DFT results

the TaNbN (100) surface (space group P4/nmm) (7.8 Å film) was studied in DFT-LDA, where its E_vac − E_F equals 3.43 eV.
The (001) surface of PdNiGe (space group P4/nmm) (6.3 Å film) was studied in GGA-PBE, where its E_vac − E_F equals 4.41 eV.
the PtSeTe (112̄0) surface (space group P3m1) (9.8 Å film) was studied in r2SCAN meta-GGA, where its E_vac − E_F equals 5.10 eV.
the hcp metallic silver (0001) surface (21.1 Å film) was studied in GGA-PBEsol (remark: doubtful: the k-mesh, or the interpolation on it, may be too coarse), where its E_vac − E_F equals 4.57 eV. Experimentally, Ag (Fm-3m) has a work function of 4.74 eV.
the PtCu₂ (100) surface (space group P2₁/m) (8.9 Å film) was studied in GGA-PBEsol, where its E_vac − E_F equals 5.32 eV.
A 2D form of MnNiCl₂I₂ (space group Cm) (2 layers) was studied in rev-vdW-DF2 (remark: doubtful), where its E_vac − E_F equals 5.20 eV.
Within GGA-PBE, a (101̄0) slab of Ta₂WN₃ (about 9 Å thick (on the ordered crystal's own axes), with As for the outermost N) is found to have an E_vac − E_F of 4.62 eV.
the barium silicide (112̄0) surface (space group P6/mmm) (4.1 Å film) was studied in r2SCAN meta-GGA, where its E_vac − E_F equals 3.30 eV.
the NbWMo₂ (010) surface (space group Cmm2) (9.1 Å film) was studied in GGA-PBE, where its E_vac − E_F equals 4.55 eV.
the indium metal (111) surface (space group Im3̄m) (7.7 Å film) was studied in GGA-PBEsol, where its E_vac − E_F equals 3.91 eV. Measurements on In (I4/mmm) find a work function of 4.09 eV (polycrystal, photoelectric effect).
the niobium digermanide (001) surface (space group I4/mmm) (12.7 Å film) was studied in GGA-PBEsol, where its E_vac − E_F equals 4.19 eV.
A 2D form of MnFeCl₄ (space group C2/m) (2 layers) was studied in GGA-PBE, where its E_vac − E_F equals 5.39 eV.
The (010) surface of FeCoB2 (space group Pmc21) (11.7 Å film) was studied in GGA-PBEsol, where its E_vac − E_F equals 4.77 eV.
Within r2SCAN meta-GGA, the C14 TaCr₂ (101̄0) surface (12.6 Å film) (remark: doubtful) is found to have an E_vac − E_F of 4.32 eV.
Within GGA-PBE, a (001) slab of nickel (about 9 Å thick, with Fe for the outermost Ni) is found to have an E_vac − E_F of 4.39 eV.
Within GGA-PBE, the TiAl₂ (001) surface (space group Cmcm) (3.8 Å film) is found to have an E_vac − E_F of 4.05 eV.
The (100) surface of CoNiCu (space group C2/m) (12.2 Å film) was studied in GGA-PBEsol, where its E_vac − E_F equals 5.31 eV.
the ordered NiGe₀.₅Si₀.₅ (001) surface (space group P2₁) (9.2 Å film) was studied in DFT-LDA, where its E_vac − E_F equals 4.61 eV.
Within GGA-PBEsol, the TiIrSi₂ (001) surface (space group P2₁/m) (18.1 Å film) is found to have an E_vac − E_F of 4.93 eV.
Within PW91, the Ru₂CoCu (110) surface (space group Pmmm) (4.2 Å film) (remark: doubtful) is found to have an E_vac − E_F of 5.10 eV.
Within r2SCAN meta-GGA, the TiAl3-type TaGa₃ (100) surface (9.5 Å film) is found to have an E_vac − E_F of 4.53 eV.
Within GGA-PBEsol, the (010) surface of PtPdGe2 (space group Pmn21) (5.7 Å film) is found to have an E_vac − E_F of 4.83 eV.
the W₂Ag (112̄0) surface (space group P3̄m1) (9.3 Å film) was studied in r2SCAN meta-GGA, where its E_vac − E_F equals 4.93 eV.
the TaMoN (100) surface (space group P4/nmm) (4.6 Å film) was studied in DFT-LDA, where its E_vac − E_F equals 4.03 eV.
Within rev-vdW-DF2, the AlB2-type lutetium diboride (112̄0) surface (space group P6/mmm) (8.0 Å film) is found to have an E_vac − E_F of 3.66 eV.
the L21 Co₂FeGe (110) surface (4.0 Å film) was studied in DFT-LDA, where its E_vac − E_F equals 4.79 eV.
Within rVV10, the Mo₂Cr (110) surface (space group I4/mmm) (6.5 Å film) (remark: doubtful) is found to have an E_vac − E_F of 4.90 eV.
the PtPd₃Ni₂Si₃ (010) surface (space group Amm2) (15.9 Å film) was studied in GGA-PBEsol, where its E_vac − E_F equals 4.78 eV.
A (001) slab of manganese ditelluride (about 8 Å thick, with Sn for the outermost Mn) was studied in r2SCAN meta-GGA, where its E_vac − E_F equals 5.11 eV.
Within GGA-PBE, the PtNiGeSi (010) surface (space group Pmc2₁) (5.9 Å film) is found to have an E_vac − E_F of 4.50 eV.
the TiCo (110) surface (space group Pm3̄m) (10.4 Å film) was studied in GGA-PBEsol, where its E_vac − E_F equals 4.17 eV.
Within PBEsol+D3, the trigonal tellurium (0001) surface (space group P3₁21) (11.9 Å film) is found to have an E_vac − E_F of 5.41 eV. Measurements on Te (A8, P3121) find a work function of 4.76 eV (photoelectric).